Simulation summary

the gas-phase ion-pair formation e⁻ + BCl2(AsH3) → BCl2⁻ + AsH3⁺ + e⁻ / B2GP-PLYP-D3(BJ)//ωB97X-D3(BJ) (remark: not checked against measurements) / thermochemical threshold energy at 0 K 8.85 eV
underdense amorphous InGaZnO<sub>4</sub> of density 5.53 g/cm³, O atom (bonded to 2 In and 2 Zn; 3.43 Å from the defect) at interstitial H (charge -1; as a hydroxyl; nearest metals Ga at 2.6 Å, Ga at 2.7 Å, Zn at 2.8 Å, In at 2.9 Å and In at 3.0 Å) / LAK on r2SCAN geometries (remark: such values missed their lab check; a learned potential made the glass; metals trap two of the electrons, and in HSE06 such forms are almost never as stable as charge +1; includes a lasting rearrangement of the glass) / quadrupole coupling C_Q of ¹⁷O 1.75 MHz
Si(100)-(2×1), with one F on each dimer atom, Cl atom (in AlCl2; bonded to Al; Cl-Al 2.13 Å) of reacted AlCl3 (split into AlCl2F (with F from the slab, on F) and Cl (on Si)), coverage 0.85 per nm² / HSE06 ΔSCF on r2SCAN+rVV10 geometries (remark: not checked against measurements; other products may be lower) / core-level Cl 2p3/2 binding-energy shift (relative to Cl bonded to Al in gaseous AlCl3) -1.51 eV
amorphous In-Ga oxide (In:Ga = 1:1), In atom (with a share of the trapped electrons; neighbours O at 2.10, 2.10 and 2.20 Å; nearest metal Ga at 2.60 Å; 2.92 Å from the defect) at interstitial H (charge -1; as a hydroxyl; nearest metals Ga at 2.5 Å, In at 2.6 Å, In at 2.8 Å, In at 2.9 Å and In at 3.0 Å) / DFT (r2SCAN) (remark: such values missed their lab check, which had only other elements; a learned potential made the glass; metals trap two of the electrons, and in HSE06 such forms are almost never as stable as charge +1; includes a lasting rearrangement of the glass) / quadrupole coupling C_Q of ¹¹⁵In 312 MHz / field-gradient asymmetry η 0.58
amorphous In-Ga-Zn oxide (In:Ga:Zn = 1:3:2), O atom (bonded to 1 Ga and 2 Zn; 3.01 Å from the defect) at an O vacancy holding one H (charge -1; as H on metal; the missing O was bonded to 2 In and 1 Ga; nearest metals Ga at 1.8 Å, In at 1.8 Å, In at 2.0 Å, Ga at 3.2 Å and Ga at 3.2 Å) / DFT (r2SCAN) (remark: not checked against measurements; a learned potential made the glass; it may ionize in a larger cell; metals trap two of the electrons, and in HSE06 such forms are almost never as stable as charge +1; without the cell's charged background, about 0.2 eV higher per unit of positive charge; with the core hole its sign may differ) / initial-state O 1s binding-energy shift (relative to its element's mean in the defect-free film) -0.46 eV / initial-state O 1s binding-energy shift (relative to the same atom without the defect) -0.04 eV
Nb1 Ni1 Si1 (No. 62), relaxed using the r2SCAN functional, b the shortest axis and c the longest / DFT-PBEsol / product ρλ of resistivity and mean free path (constant mean free path, along a) 13.5 ×10⁻¹⁶ Ω m² / product ρλ of resistivity and mean free path (constant mean free path, along b) 23.4 ×10⁻¹⁶ Ω m² / product ρλ of resistivity and mean free path (constant mean free path, along c) 18.9 ×10⁻¹⁶ Ω m² / product ρλ of resistivity and mean free path (constant mean free path, from the conductivity's mean over directions) 17.7 ×10⁻¹⁶ Ω m²
the gas-phase dissociative electron attachment e⁻ + OsF3 → OsF2⁻ + F / B2GP-PLYP-D3(BJ)//ωB97X-D3(BJ) (remark: not checked against measurements) / thermochemical threshold energy at 0 K 1.30 eV
4H-SiC (P63mc) with As on 1.56% of the Si sites (7.6×10²⁰ cm⁻³), periodic array of neutral dopants, site beside 4 C (quasi-cubic), at the undoped r2SCAN lattice, site symmetry 3m, no spin-orbit coupling / LAK on r2SCAN geometries (remark: not checked against measurements; another form is close in energy, and other methods may prefer it) / Fermi level above the conduction band edge (undoped host with as many electrons in jellium) 0.285 eV
hydrogen-terminated germanium (100)-(2×1) with one hydrogen atom at each end of every dimer, band of the skeletal bend at N bonded to two C and Hf (mixed with the skeletal bend at Hf bonded to Ge and three N; the 2nd highest in wavenumber of 3 such; one mode per cell) at the reacting site after the step Ge-H* + Hf(NEtMe)4 → Ge-Hf(NEtMe)3* + HNEtMe, slab model with a cell area of 1.3 nm² / DFT-PBEsol (remark: the product may have lower forms) / harmonic wavenumber 406 cm-1
hydroxylated α-cristobalite SiO<sub>2</sub>(101) (single silanols, 4.9 OH/nm²), band of the bend of OH bonded to Si (the 3rd highest in wavenumber of 3 such; 2 modes per cell) at the reacting site after the step Hf-O-H* + ZrCl4 → Hf-O-ZrCl3* + HCl (earlier: HfCl4 binds at O-H and loses Cl as HCl, then H2O replaces the grafted group's Cl with OH, releasing HCl (three times)), slab model with a cell area of 1.6 nm² / DFT-PBEsol (remark: not checked against measurements; the product may have lower forms; less sure, as it couples to atoms that were held; rough, from few k-points) / infrared intensity (per cell, summed over both in-plane directions) 52 km/mol
gas-phase EI fragmentation pathway TiHF + e⁻ → TiF + H⁺ + 2e⁻ / r2SCAN-D4//ωB97X-D3(BJ) (remark: not checked against measurements) / thermochemical threshold energy at 0 K 16.35 eV
the gas-phase dissociation MgH(iPr) → Mg(iPr) + H / PBE0-D3(BJ)//ωB97X-D3(BJ) (remark: not checked against measurements) / bond dissociation energy at 0 K 2.67 eV
amorphous In-Ga-Zn oxide (In:Ga:Zn = 1:1:4), Zn atom (bonded to 4 O; to 5 O without the defect; 2.39 Å from the defect) at an O vacancy (charge +2; the missing O was bonded to 1 Ga and 3 Zn; nearest metals Zn at 2.2 Å, Zn at 2.4 Å, Ga at 2.4 Å, Zn at 2.6 Å and Ga at 3.1 Å) / HSE06 on r2SCAN geometries (remark: such values missed their lab check; a learned potential made the glass) / quadrupole coupling C_Q of ⁶⁷Zn 34.9 MHz
gaseous Ti(MeCp)(NEtMe)3 / PBE0-D3(BJ) / shortest Ti-C distance (centre to ligand) 2.385 Å / longest Ti-C distance (centre to ligand) 2.438 Å / shortest Ti-N distance (centre to ligand) 1.914 Å / longest Ti-N distance (centre to ligand) 1.935 Å / intrinsic atomic orbital charge on the central Ti 1.29 e / Bader charge on the central Ti 2.04 e
gaseous HfCl2(NMe2)2, name: dichlorobis(dimethylamido)hafnium / ωB97M-V//ωB97X-D3(BJ) (remark: not checked against measurements) / vertical ionization energy 8.53 eV / adiabatic ionization energy 7.90 eV / adiabatic electron affinity 0.09 eV / anion vertical detachment energy 1.09 eV
sapphire (aluminum(III) oxide), Cu<sub>Al</sub> center, charge +1, spin 1/2, about C1 symmetry, nucleus: O with 1 Cu at 1.86 Å and 3 Al at 1.90 to 2.05 Å, 1.86 Å from the atom with the most spin / PBEsol on HSE06 geometries / isotropic ¹⁷O hyperfine coupling a -3.68 MHz / axial ¹⁷O hyperfine coupling b (A∥ = a + 2b) 1.77 MHz / quadrupole coupling eQVzz/h of ¹⁷O -8.17 MHz / net spin on the atom (in its Voronoi cell) -0.011 electrons
conversion of adsorbed IrH(PF<sub>3</sub>)<sub>4</sub> and adsorbed hydrogen into adsorbed Ir(PF<sub>3</sub>)<sub>4</sub> and adsorbed H<sub>2</sub> on Al/Ir-terminated IrAl(110) / harmonic transition-state theory on optB88-vdW//rev-vdW-DF2 (remark: the same calculation in rev-vdW-DF2 missed its lab check on barriers; only an estimate, as no saddle converged) / log10 of the forward rate constant in s⁻¹ (200 °C, per site at unit coverages) -10.4 / log10 of the forward rate constant in s⁻¹ (300 °C, per site at unit coverages) -6.6 / log10 of the forward rate constant in s⁻¹ (400 °C, per site at unit coverages) -3.9 / log10 of the backward rate constant in s⁻¹ (300 °C, per site at unit coverages) -7.4
oxygen vacancy near the interface of silicon (001) with Si<sub>4</sub>O<sub>5</sub>N<sub>2</sub>, 0.3 Å deep in the a-Si<sub>4</sub>O<sub>5</sub>N<sub>2</sub> layer measured from interface 1, bonded to 2 Si / hybrid DFT (HSE06) (remark: one site in one model) / net spin moment (charge state 0) 0.00 μB / shortest distance across the vacancy, Si-Si (charge state 0) 2.52 Å
amorphous HfO2 with 6.7 OH per nm², reaction Hf(NMe2)4 → HfC8H24N4(H)* (in which the surface's O-H bond parts, with what it took from the surface in brackets; Hf(NMe2)4 = tetrakis(dimethylamido)hafnium) at a full inhibitor layer of hexanethiol (bound by HexSH + OH* → C6H13S* + H2O; 4.2 per nm²), less one molecule per cell,, 1.19 nm² cell, gas at 10 Pa / transition-state theory on ωB97M-V//r2SCAN+rVV10 (remark: not checked against measurements; from a constrained structure, not a true saddle; one patch of a glass that a learned potential made; the reference layer relaxed to a lower form; the top may be a constrained point on the way into the layer; with estimated vibrations) / Arrhenius activation energy of the reaction from the adsorbed state (250 °C) 0.45 eV / log10 of the rate constant of the reaction from the adsorbed state in s⁻¹ (250 °C) 7.7 / log10 of the reverse rate constant in s⁻¹ (250 °C) 10.2 / log10 of the forward rate per site in s⁻¹, ignoring the reverse reaction (250 °C) 0.4
clean molybdenum (110) surface, (diisopropylamino)silane adsorbed on a full inhibitor layer of aniline (bound by aniline → C6H6N* + ½ H2; 2.6 per nm²), less one molecule per cell,, A = 1.54 nm², P = 10 Pa / transition-state theory on rev-vdW-DF2//r2SCAN+rVV10 (remark: not checked against measurements; with estimated vibrations) / log10 of the equilibrium fractional coverage by the intact molecule, ignoring reactions (250 °C) 0.0
m-ZrO<sub>2</sub>(-111) hydroxylated with 4.5 bridging OH nm⁻², reaction O-H* + Hf(NMe2)4 → O-Hf(NMe2)3* + HNMe2 (Hf(NMe2)4 = tetrakis(dimethylamido)hafnium) at a full inhibitor layer of ethanol (bound by EtOH + OH* → C2H5O* + H2O; 4.5 per nm²), less one molecule per cell,, A = 1.33 nm², P = 10 Pa / transition-state theory on ωB97M-V//r2SCAN+rVV10 (remark: not checked against measurements; with estimated vibrations) / Arrhenius activation energy of the reaction from the adsorbed state (250 °C) 0.13 eV / log10 of the rate constant of the reaction from the adsorbed state in s⁻¹ (250 °C) 11.8 / log10 of the reverse rate constant in s⁻¹ (250 °C) 6.3 / Arrhenius activation energy of desorption of the gaseous product (250 °C) 0.76 eV / log10 of the rate constant of desorption of the gaseous product in s⁻¹ (250 °C) 11.8 / log10 of the reaction probability per collision (250 °C) 0.0
cation-codoped polar orthorhombic ZrO<sub>2</sub> containing Gd (3.12% of cation sites) and Nb (3.12% of cation sites), fully relaxed, one Zr<sub>30</sub>GdNbO<sub>64</sub> SQS, lowest unconstrained polarization switching pathway found for 32 f.u. / r2SCAN+rVV10 (remark: 4f levels left out) / volume per cation site (at the transition state) 34.08 Å³ / calculated band gap (at the transition state) 3.83 eV
clean TiN (100) facet, HfCl4 adsorbed on a full inhibitor layer of pyridine (bound by pyridine → C5H4N* + ½ H2; 4.5 per nm²), less one molecule per cell,, A = 1.78 nm², P = 10 Pa / transition-state theory on rev-vdW-DF2//r2SCAN+rVV10 (remark: not checked against measurements; with estimated vibrations) / log10 of the equilibrium fractional coverage by the intact molecule, ignoring reactions (250 °C) -7.4
BO⁺ + H + 2e⁻ channel in electron ionization of gaseous B(O)H / r2SCAN-D4//ωB97X-D3(BJ) (remark: not checked against measurements) / thermochemical threshold energy at 0 K 17.84 eV